## Zn3PCl3 [Pm, No. 6]
HSE results
transverse wave speed cT in a polycrystalline solid: 2.086 km s⁻¹
Debye temperature ΘD from the average sound velocity: 237.1 K

## Cd4S3Te [Pmn21, No. 31]
GGA-PBEsol results
transverse wave speed cT in a polycrystalline solid: 1.754 km s⁻¹
Debye temperature ΘD from the average sound velocity: 196.7 K

## Ag2CdVTe4 [I-42m, No. 121]
GGA-PBEsol results
transverse wave speed cT in a polycrystalline solid: 1.240 km s⁻¹
Debye temperature ΘD from the average sound velocity: 134.0 K

## K2PbBr4 [C2/m, No. 12]
rev-vdW-DF2 results
remark: doubtful: it relaxed to a cell whose proportions differ from the given one's by over 8%
transverse wave speed cT in a polycrystalline solid: 1.272 km s⁻¹
Debye temperature ΘD from the average sound velocity: 128.3 K

## BaMn2NAs [I4mm, No. 107]
GGA-PBEsol results
transverse wave speed cT in a polycrystalline solid: 2.459 km s⁻¹
Debye temperature ΘD from the average sound velocity: 324.2 K

## SnSi7 [Pmm2, No. 25]
r²SCAN results
transverse wave speed cT in a polycrystalline solid: 4.486 km s⁻¹
Debye temperature ΘD from the average sound velocity: 529.9 K

## Ga2B2As3Sb [Cm, No. 8]
PET-OMAD-S (machine-learned potential) results
transverse wave speed cT in a polycrystalline solid: 3.021 km s⁻¹
Debye temperature ΘD from the average sound velocity: 375.2 K

## MgZnCd3Te5 [P1, No. 1]
GGA-PBEsol results
transverse wave speed cT in a polycrystalline solid: 1.664 km s⁻¹
Debye temperature ΘD from the average sound velocity: 174.0 K
orientationally averaged effective hole mass (harmonic average): 0.206 m₀

## Pd6Pt2Ag [Immm, No. 71]
EAM (force field) results
transverse wave speed cT in a polycrystalline solid: 1.985 km s⁻¹
Debye temperature ΘD from the average sound velocity: 271.3 K

## ScWN3 [P21/m, No. 11]
GGA-PBEsol results
transverse wave speed cT in a polycrystalline solid: 2.854 km s⁻¹
Debye temperature ΘD from the average sound velocity: 397.6 K

## Cu2Hg2In2Te3S3 [P1]
GGA-PBEsol results
transverse wave speed cT in a polycrystalline solid: 1.732 km s⁻¹
Debye temperature ΘD from the average sound velocity: 194.4 K

## AgHg2GaSe3S [Cm, No. 8]
GGA-PBEsol results
transverse wave speed cT in a polycrystalline solid: 1.554 km s⁻¹
Debye temperature ΘD from the average sound velocity: 176.9 K

## Na2ZnSnSeS3 [Cm]
GGA-PBEsol results
transverse wave speed cT in a polycrystalline solid: 1.478 km s⁻¹
Debye temperature ΘD from the average sound velocity: 169.6 K

## FeSnSi [I4/mmm, No. 139]
HSE results
remark: doubtful
transverse wave speed cT in a polycrystalline solid: 2.611 km s⁻¹
Debye temperature ΘD from the average sound velocity: 337.1 K

## Be3CdSe2Te2 [C2, No. 5]
SevenNet-0 (machine-learned potential) results
transverse wave speed cT in a polycrystalline solid: 2.000 km s⁻¹
Debye temperature ΘD from the average sound velocity: 236.0 K

## CdHg5S4Se2 [P1, No. 1]
PET-OMat-S+D3(BJ) (machine-learned potential) results
transverse wave speed cT in a polycrystalline solid: 1.380 km s⁻¹
Debye temperature ΘD from the average sound velocity: 158.0 K

## RbKAuBi [Ama2]
HSE results
transverse wave speed cT in a polycrystalline solid: 1.053 km s⁻¹
Debye temperature ΘD from the average sound velocity: 104.0 K

## Cs2KRbAu2P2 [Pm]
SevenNet-l3i5 (machine-learned potential) results
transverse wave speed cT in a polycrystalline solid: 0.915 km s⁻¹
Debye temperature ΘD from the average sound velocity: 94.61 K

## MnFe2CuN [P4/mmm, No. 123]
GGA-PBEsol results
transverse wave speed cT in a polycrystalline solid: 3.243 km s⁻¹
Debye temperature ΘD from the average sound velocity: 500.3 K

## LaGdLu2Co4Si4 [Imm2]
MACE-MPA-0 (machine-learned potential) results
transverse wave speed cT in a polycrystalline solid: 2.468 km s⁻¹
Debye temperature ΘD from the average sound velocity: 313.7 K

## SrMgMnPt2 [I-4m2, No. 119]
HSE results
remark: not the ground state
transverse wave speed cT in a polycrystalline solid: 1.899 km s⁻¹
Debye temperature ΘD from the average sound velocity: 228.0 K

## Zr3Te2Se [R32, No. 155]
GGA-PBEsol results
transverse wave speed cT in a polycrystalline solid: 2.957 km s⁻¹
Debye temperature ΘD from the average sound velocity: 348.6 K

## CuHg2GaSe2S2 [P1]
GGA-PBEsol results
transverse wave speed cT in a polycrystalline solid: 1.812 km s⁻¹
Debye temperature ΘD from the average sound velocity: 212.9 K

## InPOTeSe2 [P1, No. 1]
GGA-PBEsol results
transverse wave speed cT in a polycrystalline solid: 1.477 km s⁻¹
Debye temperature ΘD from the average sound velocity: 164.5 K

## Al2Ga2As3Sb [Amm2]
PET-OMat-S+D3(BJ) (machine-learned potential) results
transverse wave speed cT in a polycrystalline solid: 2.796 km s⁻¹
Debye temperature ΘD from the average sound velocity: 319.3 K

## Na2YScTe4 [P2/m, No. 10]
GGA-PBEsol results
transverse wave speed cT in a polycrystalline solid: 2.035 km s⁻¹
Debye temperature ΘD from the average sound velocity: 218.0 K

## RbK3Na4S4 [I4mm, No. 107]
GGA-PBEsol results
transverse wave speed cT in a polycrystalline solid: 2.433 km s⁻¹
Debye temperature ΘD from the average sound velocity: 272.8 K

## La2CdPbO4Br2 [Amm2, No. 38]
GGA-PBEsol results
transverse wave speed cT in a polycrystalline solid: 1.255 km s⁻¹
Debye temperature ΘD from the average sound velocity: 151.4 K

## BaSr3N4Cl2 [P1]
PET-OMAD-S (machine-learned potential) results
transverse wave speed cT in a polycrystalline solid: 2.253 km s⁻¹
Debye temperature ΘD from the average sound velocity: 274.5 K

## diarsenic pentasulfide [Fdd2, No. 43]
LDA results
transverse wave speed cT in a polycrystalline solid: 1.675 km s⁻¹
Debye temperature ΘD from the average sound velocity: 191.4 K

## NiPd3O4 [Fmmm, No. 69]
PET-OMAD-S (machine-learned potential) results
transverse wave speed cT in a polycrystalline solid: 2.208 km s⁻¹
Debye temperature ΘD from the average sound velocity: 328.3 K

## BaMgZnSe3 [Cmcm, No. 63]
GGA-PBEsol results
transverse wave speed cT in a polycrystalline solid: 2.025 km s⁻¹
Debye temperature ΘD from the average sound velocity: 232.0 K